{"formula": "Cu4O3", "sg": "I41/amd, No. 141", "xc": "B3LYP", "formation energy [eV per atom]": -0.73}